DFT results

Compound  Space group  Case  Method  Volume [Å³ per atom]
GeSn5C2  P3m1  -  DFT-PBEsol  22.1
Ca3S2Te  P-3m1  under biaxial strain of -2.25% in the (0001) plane  r2SCAN+D4  25.1
GaAlBAs3  P3m1  under biaxial strain of +1.5% in the (0001) plane  DFT-PBEsol  20.1
SnHg3ZnS5  R3m  -  HSE12s+SOC  25.8
InGa3AlAs2Sb3  Cm  -  DFT-HSE06  27.5
In2AuBi3  Cm  -  optB88-vdW  29.2
Mg2Cu3Sb  R-3m  -  DFT-r2SCAN  16.3
VCrB4  Pmmm  -  MACE-MPA-0 (machine-learned potential)  7.6